Relaxed structures from a DFT study of interstitial O in La2O3 (P-3m1)

They can include metastable forms and reference structures, such as a clean host or a free molecule. Learned potentials proposed many of the starting structures, and made any amorphous part.

A periodic cell (La48O73, charge -2), relaxed in HSE06:
121
Lattice="0 13.6321 0 11.8057 -6.816 0 0 -6.816 -12.254" pbc="T T T"
O 3.936 -6.829 -12.248
O 7.962 -6.834 -12.205
O 1.946 -3.302 -12.184
O 5.925 -3.302 -12.184
O 0.016 -0.002 -12.218
O 3.935 0.033 -12.25
O 7.854 -0.002 -12.218
O 11.714 -0.018 -12.204
O 1.92 3.322 -12.186
O 5.951 3.323 -12.187
La 11.804 -11.356 -10.762
La 5.909 -7.96 -10.769
La 3.935 -4.517 -10.765
La 7.872 -4.539 -10.761
La 1.962 5.672 -10.769
La 9.838 -7.939 -10.727
La 1.953 -1.148 -10.703
La 5.918 -1.148 -10.703
La 9.838 -1.123 -10.727
La 0.028 2.259 -10.722
La 3.935 2.273 -10.739
La 7.842 2.259 -10.722
O 7.869 -9.095 -10.092
O 11.802 -9.084 -10.05
O 1.97 -5.675 -10.132
O 5.9 -5.675 -10.132
O 9.85 -5.676 -10.076
O 9.826 1.141 -10.076
O 0.001 4.537 -10.092
O 3.935 4.54 -10.106
O 3.936 -2.263 -10.045
O 7.874 -2.268 -10.05
O 1.975 1.125 -10.029
O 5.896 1.125 -10.03
O 5.896 -7.941 -8.351
O 1.975 5.691 -8.352
O 11.802 -11.365 -8.331
O 9.827 -7.957 -8.304
O 3.935 -4.553 -8.336
O 7.875 -4.549 -8.331
O 9.85 -1.141 -8.304
O 0.002 2.278 -8.288
O 3.935 2.276 -8.275
O 7.869 2.278 -8.288
O 1.971 -1.142 -8.249
O 5.9 -1.141 -8.249
La 5.918 -5.668 -7.678
La 9.838 -5.693 -7.653
La 9.838 1.123 -7.653
La 0.028 4.557 -7.658
La 7.842 4.557 -7.658
La 1.953 7.964 -7.678
La -0.001 -2.277 -7.619
La 3.936 -2.3 -7.616
La 7.872 -2.277 -7.619
La 1.962 1.143 -7.612
La 5.909 1.144 -7.612
La 3.935 4.543 -7.642
O 7.854 -6.814 -6.163
O 11.714 -6.798 -6.176
O 1.946 -3.514 -6.197
O 5.925 -3.514 -6.198
O 7.962 0.018 -6.176
O 1.921 3.494 -6.195
O 5.95 3.493 -6.194
O 0.017 6.818 -6.163
O 9.8 -3.4 -6.119
O 3.935 0.013 -6.133
O 9.876 3.416 -6.118
O 3.935 6.782 -6.131
La 9.87 -7.938 -4.618
La 3.935 -4.644 -4.636
La 7.839 -4.531 -4.615
La 11.719 -4.498 -4.634
La 9.807 -1.122 -4.618
La 7.958 2.318 -4.634
La 1.97 5.65 -4.619
La 5.901 5.649 -4.619
La 0.032 9.101 -4.615
La 2.083 -1.065 -4.503
La 5.788 -1.065 -4.503
La 3.935 2.149 -4.499
O 3.936 -2.446 -4.068
O 1.817 1.228 -4.058
O 6.054 1.228 -4.058
O 9.813 -5.678 -3.951
O 7.852 -2.264 -3.977
O 11.79 -2.255 -3.958
O 9.863 1.138 -3.951
O 3.935 4.526 -3.97
O 7.886 4.561 -3.959
O 0.019 11.368 -3.976
O 1.959 7.93 -3.949
O 5.911 7.93 -3.949
O 3.935 0 -3.063
O 7.886 -4.562 -2.169
O 9.863 -1.138 -2.176
O 0.019 2.263 -2.15
O 7.852 2.264 -2.151
O 11.79 2.254 -2.168
O 1.959 5.702 -2.178
O 5.911 5.702 -2.178
O 9.813 5.678 -2.175
O 3.935 9.106 -2.157
O 1.817 -1.229 -2.068
O 6.054 -1.228 -2.069
O 3.935 2.446 -2.059
La 3.936 -2.149 -1.627
La 2.083 1.065 -1.624
La 5.788 1.065 -1.624
La 9.87 -5.694 -1.509
La 7.958 -2.318 -1.493
La 9.807 1.122 -1.509
La 0.032 4.531 -1.512
La 7.838 4.531 -1.512
La 11.718 4.498 -1.493
La 3.935 4.644 -1.49
La 1.97 7.982 -1.507
La 5.901 7.983 -1.508
O 9.876 -3.416 -0.008
O 9.8 3.4 -0.008

A periodic cell (La48O73, charge +1, net moment 1 μB), relaxed in HSE06:
121
Lattice="0 13.6321 0 11.8057 -6.816 0 0 -6.816 -12.254" pbc="T T T"
O 11.797 -13.618 -12.241
O 5.907 -10.205 -12.231
O 9.871 -10.23 -12.23
O 3.925 -6.818 -12.248
O 1.932 3.404 -12.224
La 9.892 -7.935 -10.784
La 5.899 -1.197 -10.793
La 3.915 2.273 -10.753
La 1.917 5.697 -10.773
La 11.78 -11.338 -10.728
La 5.9 -7.972 -10.749
La 3.928 -4.58 -10.738
La 7.878 -4.576 -10.743
La 1.984 -1.134 -10.74
La 9.82 -1.117 -10.734
La 0.018 2.3 -10.733
La 7.872 2.281 -10.746
O 5.902 1.078 -10.152
O 7.921 -9.062 -10.12
O 1.947 -5.665 -10.089
O 5.905 -5.711 -10.081
O 9.856 -5.665 -10.1
O 0.022 -2.264 -10.07
O 3.932 -2.308 -10.107
O 7.876 -2.301 -10.112
O 11.776 -2.256 -10.07
O 1.965 1.137 -10.072
O 3.888 4.567 -10.115
O 9.814 1.154 -10.049
O 5.901 -1.218 -8.358
O 3.953 2.276 -8.353
O 11.788 -11.344 -8.276
O 5.902 -8.025 -8.301
O 9.901 -7.912 -8.333
O 3.933 -4.578 -8.297
O 7.872 -4.57 -8.304
O 1.997 -1.136 -8.289
O 9.803 -1.124 -8.284
O 0.012 2.293 -8.283
O 7.803 2.306 -8.296
O 1.908 5.713 -8.324
La 5.899 0.991 -7.762
La 9.863 -5.655 -7.651
La 3.934 -2.317 -7.654
La 7.869 -2.315 -7.657
La 3.821 4.604 -7.739
La 7.997 4.616 -7.745
La 5.904 -5.725 -7.644
La 0.035 -2.255 -7.64
La 11.766 -2.251 -7.641
La 1.987 1.145 -7.649
La 9.802 1.157 -7.635
La 1.937 7.973 -7.649
O 5.377 3.078 -6.329
O 7.855 -6.819 -6.128
O 1.985 -3.41 -6.125
O 5.903 -3.408 -6.127
O 9.821 -3.406 -6.13
O 0 0 -6.127
O 3.952 0.004 -6.126
O 7.836 0.027 -6.132
O 1.991 3.401 -6.123
O 9.815 3.415 -6.132
O 0 6.816 -6.127
O 3.97 6.789 -6.123
O 6.428 3.738 -5.926
La 9.819 -7.961 -4.606
La 11.771 -4.561 -4.615
La 3.937 -4.501 -4.598
La 7.872 -4.499 -4.601
La 1.943 -1.161 -4.604
La 9.869 -1.157 -4.606
La 5.902 -1.091 -4.611
La 2.004 5.659 -4.62
La 0.04 9.067 -4.614
La 3.809 2.2 -4.509
La 7.985 2.213 -4.515
La 5.907 5.825 -4.493
O 9.809 -5.68 -3.965
O 3.934 -2.246 -3.95
O 7.873 -2.238 -3.958
O 5.904 1.209 -3.954
O 0.018 4.528 -3.978
O 4.003 4.51 -3.958
O 11.794 4.523 -3.971
O 2.003 7.94 -3.971
O 1.905 1.096 -3.921
O 9.898 1.104 -3.931
O 7.853 4.54 -3.902
O 5.905 8.034 -3.896
O 11.784 -4.552 -2.185
O 1.95 -1.151 -2.155
O 9.859 -1.151 -2.165
O 5.901 -1.105 -2.174
O 1.992 5.662 -2.206
O 9.841 5.68 -2.182
O 0.03 9.073 -2.184
O 7.874 -4.508 -2.148
O 3.885 2.246 -2.135
O 7.919 2.249 -2.14
O 5.904 5.738 -2.102
O 3.93 9.117 -2.142
La 9.822 -5.682 -1.515
La 3.929 -2.24 -1.512
La 7.878 -2.236 -1.516
La 1.914 1.119 -1.471
La 9.889 1.119 -1.482
La 5.906 1.156 -1.506
La 0.026 4.522 -1.527
La 3.934 4.535 -1.509
La 7.891 4.543 -1.501
La 11.788 4.516 -1.521
La 1.986 7.933 -1.52
La 5.907 8.013 -1.461
O 7.881 0.002 -0.007
O 1.934 3.414 -0.025
O 5.899 3.389 -0.024
O 9.874 3.413 -0.031
O 0.009 6.802 -0.013
O 3.88 6.806 -0.001
O 7.926 6.826 0

A periodic cell (La48O73, charge +2), relaxed in HSE06:
121
Lattice="0 13.6321 0 11.8057 -6.816 0 0 -6.816 -12.254" pbc="T T T"
O 7.888 -6.837 -12.183
O 5.887 -3.446 -12.225
O 3.927 0.007 -12.2
O 7.867 -0.026 -12.25
La 9.823 -7.931 -10.752
La 0.044 -4.501 -10.768
La 9.837 -1.171 -10.753
La 1.957 -1.085 -10.751
La 5.966 -7.972 -10.689
La 7.847 -4.572 -10.739
La 3.917 -4.547 -10.734
La 11.779 -4.499 -10.739
La 5.902 -1.158 -10.745
La 3.972 2.204 -10.7
La 7.907 2.235 -10.739
La 1.98 5.69 -10.715
O 9.911 1.109 -10.171
O 7.889 -9.126 -10.066
O 1.961 -5.672 -10.057
O 5.888 -5.716 -10.089
O 9.833 -5.654 -10.093
O 0.012 -2.257 -10.116
O 3.892 -2.266 -10.124
O 7.897 -2.29 -10.11
O 5.931 1.11 -10.072
O 1.958 1.171 -10.091
O 3.971 4.508 -10.138
O 0.005 4.579 -10.047
O 11.803 -11.337 -8.341
O 5.905 -7.989 -8.284
O 9.82 -7.938 -8.32
O 7.84 -4.551 -8.306
O 3.945 -4.539 -8.285
O 11.784 -4.511 -8.3
O 5.905 -1.167 -8.304
O 1.93 -1.088 -8.254
O 9.831 -1.112 -8.306
O 7.909 2.223 -8.302
O 3.953 2.257 -8.309
O 2.014 5.682 -8.259
La 11.753 -9.095 -7.703
La 5.897 -5.739 -7.674
La 7.915 -2.268 -7.69
La 3.889 -2.248 -7.706
La 9.896 1.145 -7.67
La 1.945 1.216 -7.683
La 3.944 4.5 -7.65
La 9.821 -5.666 -7.65
La 5.925 1.113 -7.632
La 7.889 4.501 -7.63
La 0.009 4.578 -7.633
La 1.959 7.967 -7.64
O 6.137 -3.56 -6.286
O 11.785 0.034 -6.18
O 1.981 3.4 -6.151
O 9.838 3.424 -6.156
O 7.876 -6.818 -6.104
O 11.758 -6.772 -6.126
O 1.894 -3.4 -6.114
O 9.813 -3.402 -6.124
O 3.929 0.05 -6.079
O 5.915 3.385 -6.14
O 7.758 -0.011 -6.011
O 3.92 6.899 -6.014
O 5.044 -2.915 -5.595
La 1.816 -1.041 -4.945
La 9.811 -7.938 -4.604
La 7.911 -4.568 -4.557
La 11.787 -4.522 -4.609
La 9.819 -1.125 -4.602
La 3.913 2.266 -4.61
La 7.874 2.296 -4.584
La 11.79 2.309 -4.619
La 1.959 5.658 -4.597
La 5.903 5.677 -4.594
La 3.843 -4.707 -4.524
La 5.975 -0.97 -4.511
O 11.794 -2.259 -3.964
O 1.921 1.122 -3.974
O 9.83 1.149 -3.963
O 3.926 4.545 -3.96
O 11.802 4.603 -3.974
O 9.852 -5.68 -3.924
O 7.859 -2.275 -3.932
O 5.905 1.221 -3.87
O 7.869 4.549 -3.933
O 1.892 7.912 -3.907
O 5.904 7.952 -3.929
O 3.41 -1.964 -3.431
O 2.375 -1.359 -2.575
O 9.842 -1.122 -2.174
O 0.009 2.277 -2.169
O 3.928 2.276 -2.169
O 11.8 2.287 -2.188
O 5.899 5.663 -2.155
O 9.847 5.68 -2.155
O 7.905 -4.568 -2.148
O 5.918 -1.138 -2.11
O 7.886 2.275 -2.113
O 1.972 5.67 -2.143
O 3.945 9.074 -2.13
La 9.868 -5.688 -1.512
La 7.909 -2.288 -1.502
La 11.8 -2.275 -1.52
La 1.995 1.147 -1.543
La 9.857 1.144 -1.521
La 5.896 1.162 -1.462
La 3.93 4.533 -1.513
La 7.885 4.554 -1.504
La 1.937 7.948 -1.482
La 5.931 7.925 -1.501
La 0.018 11.34 -1.543
La 4.076 -2.359 -1.174
O 0.262 -0.137 -0.203
O 9.857 -3.387 -0.019
O 3.857 -0.031 -0.027
O 1.963 3.307 -0.037
O 9.955 3.462 -0.023
O 0.026 6.851 -0.008
O 5.951 10.181 -0.002
O 1.951 10.315 -0.047

A periodic cell (La48O73, charge +1, net moment 1 μB), relaxed in HSE06:
121
Lattice="0 13.6321 0 11.8057 -6.816 0 0 -6.816 -12.254" pbc="T T T"
O 7.914 -6.827 -12.222
O 1.95 -3.445 -12.239
O 5.892 -3.415 -12.249
O 9.902 -3.388 -12.235
O 3.928 -0.007 -12.226
La 7.888 -4.562 -10.757
La 1.955 -1.118 -10.752
La 9.866 -1.146 -10.762
La 5.929 -7.988 -10.732
La 9.832 -7.949 -10.743
La 0.035 -4.518 -10.75
La 3.923 -4.544 -10.737
La 11.796 -4.512 -10.733
La 5.906 -1.15 -10.745
La 3.949 2.235 -10.72
La 7.892 2.244 -10.739
La 1.978 5.691 -10.712
O 7.881 -9.117 -10.084
O 1.972 -5.671 -10.053
O 5.902 -5.715 -10.127
O 9.858 -5.679 -10.091
O 0.002 -2.265 -10.085
O 3.913 -2.268 -10.114
O 7.903 -2.273 -10.119
O 5.916 1.119 -10.083
O 9.879 1.132 -10.128
O 1.961 1.152 -10.091
O 3.948 4.518 -10.098
O 0.013 4.561 -10.051
O 7.886 -4.564 -8.355
O 5.904 -8 -8.313
O 9.826 -7.951 -8.3
O 0.006 -4.528 -8.307
O 3.96 -4.541 -8.293
O 11.8 -4.526 -8.288
O 5.914 -1.164 -8.304
O 1.942 -1.109 -8.285
O 9.861 -1.107 -8.313
O 7.89 2.238 -8.305
O 3.944 2.256 -8.303
O 2 5.687 -8.263
La 11.779 -9.088 -7.664
La 5.921 -5.749 -7.714
La 9.834 -5.676 -7.653
La 7.936 -2.266 -7.716
La 3.892 -2.246 -7.697
La 1.957 1.172 -7.66
La 9.877 1.15 -7.66
La 5.917 1.114 -7.638
La 3.941 4.507 -7.646
La 7.879 4.509 -7.64
La 0.015 4.565 -7.631
La 1.977 7.967 -7.631
O 6.293 -3.643 -6.378
O 7.866 -6.823 -6.121
O 11.798 -6.806 -6.113
O 1.93 -3.411 -6.107
O 9.826 -3.4 -6.131
O 3.936 0.038 -6.091
O 11.786 0.02 -6.145
O 1.983 3.408 -6.132
O 5.909 3.4 -6.137
O 9.821 3.407 -6.137
O 7.792 0.01 -6.047
O 3.922 6.871 -6.047
O 5.207 -2.998 -5.697
La 1.882 -1.086 -4.751
La 9.82 -7.946 -4.607
La 7.911 -4.564 -4.557
La 11.798 -4.534 -4.611
La 9.816 -1.132 -4.607
La 3.918 2.287 -4.602
La 7.874 2.301 -4.59
La 11.779 2.281 -4.61
La 1.954 5.659 -4.599
La 5.898 5.699 -4.599
La 3.837 -4.654 -4.52
La 5.94 -0.984 -4.51
O 11.79 -2.272 -3.964
O 1.946 1.142 -3.97
O 9.822 1.14 -3.952
O 3.933 4.553 -3.951
O 11.787 4.563 -3.974
O 9.852 -5.686 -3.935
O 7.843 -2.269 -3.938
O 5.9 1.228 -3.877
O 7.865 4.56 -3.938
O 1.893 7.911 -3.907
O 5.896 7.974 -3.932
O 3.773 -2.178 -3.759
O 2.099 -1.212 -2.322
O 9.836 -1.134 -2.18
O 0.009 2.265 -2.171
O 11.794 2.283 -2.169
O 1.965 5.663 -2.153
O 5.9 5.686 -2.159
O 9.849 5.68 -2.157
O 7.893 -4.553 -2.139
O 5.911 -1.103 -2.107
O 3.916 2.279 -2.149
O 7.884 2.288 -2.124
O 3.914 9.065 -2.126
La 9.86 -5.685 -1.502
La 7.887 -2.272 -1.501
La 11.796 -2.284 -1.518
La 1.98 1.114 -1.537
La 9.843 1.133 -1.513
La 5.9 1.183 -1.463
La 3.932 4.549 -1.507
La 7.878 4.564 -1.505
La 1.928 7.932 -1.478
La 5.911 7.948 -1.498
La 0.028 11.354 -1.54
La 3.977 -2.303 -1.341
O 0.114 -0.063 -0.075
O 9.862 -3.392 -0.014
O 3.867 -0.032 -0.003
O 0.02 6.819 -0.015
O 7.875 6.811 -0.001
O 5.906 10.215 -0.003
O 1.96 10.279 -0.016

A periodic cell (La48O73, charge +2, net moment 2 μB), relaxed in HSE06:
121
Lattice="0 13.6321 0 11.8057 -6.816 0 0 -6.816 -12.254" pbc="T T T"
O 11.801 -13.613 -12.247
O 5.907 -10.195 -12.247
O 9.873 -10.232 -12.237
O 3.921 -6.821 -12.248
O 1.934 3.406 -12.23
La 9.873 -7.943 -10.777
La 5.901 -1.198 -10.785
La 3.91 2.268 -10.764
La 1.925 5.699 -10.769
La 11.778 -11.34 -10.729
La 5.902 -7.977 -10.748
La 3.927 -4.576 -10.732
La 7.876 -4.577 -10.738
La 1.977 -1.136 -10.74
La 9.822 -1.118 -10.733
La 0.014 2.299 -10.736
La 7.875 2.277 -10.746
O 5.903 1.084 -10.16
O 7.91 -9.076 -10.113
O 1.946 -5.659 -10.089
O 5.902 -5.713 -10.077
O 9.855 -5.673 -10.095
O 0.006 -2.262 -10.066
O 3.93 -2.305 -10.107
O 7.877 -2.304 -10.11
O 11.783 -2.258 -10.074
O 1.961 1.134 -10.078
O 3.895 4.559 -10.113
O 9.815 1.154 -10.048
O 5.904 -1.22 -8.361
O 3.933 2.261 -8.365
O 11.784 -11.345 -8.274
O 5.903 -8.013 -8.301
O 9.87 -7.923 -8.312
O 3.933 -4.578 -8.294
O 7.868 -4.577 -8.297
O 1.986 -1.136 -8.294
O 9.808 -1.128 -8.288
O 0.009 2.29 -8.286
O 7.807 2.294 -8.29
O 1.915 5.714 -8.327
La 5.894 0.993 -7.754
La 9.863 -5.651 -7.652
La 3.929 -2.312 -7.654
La 7.874 -2.315 -7.657
La 1.976 1.138 -7.653
La 3.832 4.594 -7.733
La 7.968 4.592 -7.717
La 1.936 7.973 -7.651
La 5.898 -5.721 -7.641
La 0.026 -2.26 -7.639
La 11.773 -2.251 -7.645
La 9.809 1.146 -7.633
O 5.383 3.068 -6.383
O 7.836 -6.822 -6.096
O 1.979 -3.398 -6.127
O 5.899 -3.406 -6.124
O 9.827 -3.413 -6.135
O 0.002 0.006 -6.131
O 3.964 -0.008 -6.15
O 7.843 0.016 -6.128
O 11.797 -0.002 -6.136
O 1.998 3.421 -6.135
O 9.811 3.419 -6.121
O 3.968 6.788 -6.12
O 6.418 3.75 -5.865
La 9.827 -7.953 -4.608
La 11.777 -4.553 -4.62
La 3.934 -4.503 -4.596
La 7.876 -4.506 -4.599
La 1.951 -1.156 -4.608
La 9.862 -1.154 -4.611
La 5.908 -1.104 -4.612
La 2.003 5.665 -4.622
La 0.035 9.074 -4.614
La 3.843 2.225 -4.534
La 7.977 2.217 -4.525
La 5.912 5.818 -4.49
O 9.821 -5.677 -3.967
O 3.934 -2.244 -3.952
O 7.874 -2.246 -3.959
O 5.906 1.197 -3.957
O 0.02 4.532 -3.984
O 11.799 4.533 -3.974
O 1.996 7.944 -3.974
O 1.935 1.118 -3.947
O 9.895 1.105 -3.935
O 3.994 4.518 -3.947
O 7.872 4.552 -3.883
O 5.901 8.036 -3.892
O 11.798 -4.551 -2.194
O 1.954 -1.137 -2.166
O 5.903 -1.105 -2.181
O 9.856 -1.15 -2.169
O 1.989 5.664 -2.208
O 9.845 5.682 -2.186
O 0.025 9.08 -2.185
O 7.876 -4.516 -2.149
O 3.901 2.25 -2.136
O 7.914 2.25 -2.143
O 5.905 5.732 -2.094
O 3.927 9.118 -2.142
La 9.831 -5.677 -1.518
La 3.928 -2.239 -1.515
La 7.878 -2.243 -1.52
La 1.928 1.129 -1.479
La 9.888 1.12 -1.488
La 5.91 1.155 -1.503
La 0.021 4.528 -1.528
La 3.928 4.539 -1.502
La 7.898 4.543 -1.487
La 11.795 4.522 -1.523
La 1.98 7.937 -1.524
La 5.904 8.01 -1.465
O 7.875 -0.004 -0.002
O 1.937 3.423 -0.028
O 5.911 3.382 -0.014
O 9.87 3.419 -0.032
O 0.002 6.801 -0.021
O 3.876 6.807 -0.002
O 7.936 6.815 -0.002

A periodic cell (La48O73), relaxed in HSE06:
121
Lattice="0 13.6321 0 11.8057 -6.816 0 0 -6.816 -12.254" pbc="T T T"
O 9.861 -10.238 -12.235
O 0.024 -6.79 -12.225
O 7.874 -6.836 -12.244
O 5.895 -3.421 -12.239
O 7.928 0.008 -12.245
La 5.898 -1.189 -10.782
La 3.89 2.258 -10.775
La 1.926 5.708 -10.769
La 11.793 -11.352 -10.73
La 5.902 -7.965 -10.747
La 9.846 -7.959 -10.749
La 3.938 -4.558 -10.743
La 7.868 -4.568 -10.74
La 11.789 -4.525 -10.741
La 1.96 -1.146 -10.748
La 9.831 -1.124 -10.735
La 7.875 2.263 -10.742
O 5.89 1.097 -10.159
O 7.88 -9.093 -10.104
O 11.801 -9.086 -10.069
O 1.963 -5.658 -10.088
O 5.902 -5.701 -10.085
O 9.836 -5.688 -10.089
O 3.922 -2.286 -10.107
O 7.88 -2.293 -10.112
O 11.79 -2.265 -10.081
O 1.922 1.12 -10.114
O 9.831 1.142 -10.06
O 3.899 4.556 -10.137
O 5.901 -1.209 -8.361
O 3.875 2.235 -8.411
O 11.793 -11.352 -8.282
O 5.888 -7.984 -8.305
O 9.844 -7.947 -8.295
O 3.938 -4.555 -8.308
O 7.866 -4.562 -8.306
O 11.792 -4.535 -8.296
O 1.968 -1.142 -8.302
O 9.819 -1.135 -8.296
O 7.834 2.263 -8.299
O 1.911 5.716 -8.335
La 5.868 1.041 -7.753
La 3.927 -2.293 -7.654
La 7.868 -2.298 -7.653
La 1.955 1.132 -7.669
La 3.846 4.561 -7.743
La 7.901 4.557 -7.679
La 5.892 -5.707 -7.639
La 9.835 -5.677 -7.643
La 0.005 -2.268 -7.637
La 11.785 -2.262 -7.645
La 9.816 1.137 -7.631
La 1.957 7.97 -7.647
O 5.378 3.096 -6.497
O 3.952 -0.028 -6.155
O 1.961 3.427 -6.153
O 7.854 -6.789 -6.101
O 1.985 -3.404 -6.13
O 5.903 -3.408 -6.128
O 9.822 -3.411 -6.126
O 0 0 -6.128
O 7.869 -0.032 -6.127
O 9.844 3.39 -6.102
O 0 6.816 -6.128
O 3.937 6.848 -6.129
O 6.429 3.721 -5.76
La 9.852 -7.948 -4.587
La 3.938 -4.518 -4.602
La 7.879 -4.522 -4.601
La 11.801 -4.548 -4.619
La 9.849 -1.153 -4.608
La 1.971 -1.138 -4.613
La 5.914 -1.109 -4.617
La 3.906 2.26 -4.577
La 1.99 5.679 -4.625
La 0.021 9.078 -4.611
La 7.96 2.256 -4.512
La 5.938 5.776 -4.503
O 9.838 -5.674 -3.954
O 1.963 1.132 -3.961
O 5.918 1.168 -3.951
O 0.013 4.536 -3.974
O 3.972 4.553 -3.956
O 1.987 7.951 -3.959
O 0.015 11.352 -3.96
O 3.94 -2.254 -3.95
O 7.868 -2.261 -3.948
O 9.895 1.1 -3.921
O 5.905 8.025 -3.895
O 7.931 4.581 -3.844
O 9.843 -1.158 -2.169
O 1.97 -1.127 -2.167
O 5.904 -1.114 -2.171
O 0.005 2.27 -2.186
O 3.926 2.278 -2.152
O 1.975 5.674 -2.196
O 0.016 9.082 -2.174
O 7.884 -4.53 -2.149
O 7.907 2.261 -2.119
O 5.916 5.72 -2.096
O 9.884 5.697 -2.142
O 3.927 9.109 -2.143
La 9.846 -5.67 -1.508
La 7.868 -2.258 -1.513
La 3.938 -2.247 -1.516
La 1.96 1.143 -1.507
La 5.904 1.149 -1.509
La 9.88 1.108 -1.487
La 0.013 4.536 -1.526
La 3.931 4.554 -1.514
La 7.916 4.558 -1.48
La 1.975 7.941 -1.521
La 5.908 8.005 -1.474
La 0.017 11.341 -1.515
O 5.911 -3.394 -0.016
O 3.933 0.02 -0.012
O 11.781 -0.026 -0.031
O 1.945 3.422 -0.021
O 9.874 3.405 -0.002
O 3.878 6.809 -0.011
O 1.932 10.228 0.001

A periodic cell (La48O73), relaxed in HSE06:
121
Lattice="0 13.6321 0 11.8057 -6.816 0 0 -6.816 -12.254" pbc="T T T"
O 9.781 -10.255 -12.201
O 7.864 -6.848 -12.197
O 9.829 -3.499 -12.194
O 2.048 -3.366 -12.229
O 5.896 -3.426 -12.246
O 3.967 0.022 -12.229
O 7.856 0.03 -12.183
La 1.998 -1.137 -10.764
La 1.988 5.687 -10.753
La 11.803 -11.348 -10.737
La 5.921 -7.955 -10.737
La 9.812 -7.974 -10.723
La 7.893 -4.574 -10.713
La 3.949 -4.527 -10.742
La 11.789 -4.542 -10.745
La 5.917 -1.127 -10.72
La 9.824 -1.149 -10.741
La 7.881 2.247 -10.726
La 3.949 2.264 -10.735
O 7.854 -9.108 -10.05
O 1.97 -5.67 -10.099
O 5.908 -5.693 -10.07
O 0.008 -2.26 -10.114
O 3.962 -2.267 -10.074
O 7.877 -2.292 -10.073
O 1.969 1.145 -10.108
O 9.861 1.112 -10.07
O 3.946 4.545 -10.096
O 0.01 4.566 -10.111
O 9.854 -5.712 -10.045
O 5.894 1.129 -10.04
O 2.002 -1.146 -8.363
O 11.803 -11.352 -8.311
O 5.904 -7.955 -8.282
O 9.822 -7.986 -8.286
O 7.89 -4.566 -8.261
O 3.957 -4.538 -8.289
O 5.924 -1.157 -8.267
O 9.84 -1.15 -8.296
O 7.885 2.245 -8.267
O 0.004 2.302 -8.307
O 3.932 2.285 -8.296
O 1.984 5.688 -8.318
La 0.036 -2.245 -7.666
La 1.959 1.11 -7.672
La 3.939 4.545 -7.653
La 0.021 4.567 -7.667
La 1.97 7.971 -7.657
La 5.903 -5.691 -7.648
La 9.888 -5.715 -7.629
La 3.922 -2.259 -7.644
La 7.886 -2.286 -7.641
La 5.887 1.128 -7.632
La 9.859 1.12 -7.646
La 7.856 4.513 -7.64
O 0.09 -0.042 -6.341
O 1.976 -3.397 -6.178
O 3.929 -0.007 -6.169
O 0.022 6.841 -6.161
O 7.89 -6.845 -6.057
O 9.866 -3.415 -6.066
O 7.889 -0.033 -6.087
O 1.932 3.449 -6.093
O 5.887 3.387 -6.136
O 9.819 3.409 -6.062
O 3.934 6.823 -6.118
O 5.973 -3.457 -6.046
La 9.791 -8.119 -4.626
La 3.941 -4.525 -4.609
La 7.827 -4.534 -4.645
La 5.898 -1.157 -4.603
La 9.82 -1.15 -4.598
La 1.912 -1.089 -4.603
La 7.869 2.213 -4.601
La 3.976 2.289 -4.615
La 0.114 2.403 -4.632
La 2.003 5.721 -4.607
La 5.909 5.684 -4.601
La 0.003 9.058 -4.615
O 9.922 -5.728 -3.985
O 3.897 -2.248 -3.974
O 5.896 1.102 -3.953
O 2.029 1.191 -3.972
O 3.944 4.552 -3.954
O 5.905 7.959 -3.957
O 0.003 11.293 -3.967
O 7.861 -2.302 -3.948
O 9.848 1.116 -3.947
O 7.824 4.475 -3.938
O 0.028 4.625 -3.938
O 1.985 7.98 -3.949
O 11.123 -6.42 -3.579
O 7.934 -4.597 -2.227
O 5.904 -1.168 -2.166
O 1.942 -1.104 -2.183
O 9.811 -1.148 -2.156
O 7.859 2.217 -2.159
O 3.953 2.278 -2.168
O 11.804 2.273 -2.163
O 2 5.723 -2.154
O 5.903 5.691 -2.163
O 3.958 9.107 -2.176
O 0.032 2.427 -2.086
O 9.73 5.572 -2.072
La 9.92 -5.723 -1.477
La 3.907 -2.257 -1.529
La 7.874 -2.329 -1.512
La 5.887 1.103 -1.506
La 9.847 1.127 -1.501
La 1.952 1.177 -1.541
La 3.939 4.547 -1.509
La 7.813 4.482 -1.488
La 0.015 4.628 -1.493
La 11.787 4.554 -1.542
La 1.981 7.992 -1.509
La 5.931 7.96 -1.514
O 11.772 -6.778 -0.044
O 3.941 -0.01 -0.015
O 11.794 0.031 -0.019
O 5.957 10.176 -0.009
O 1.985 10.252 -0.035
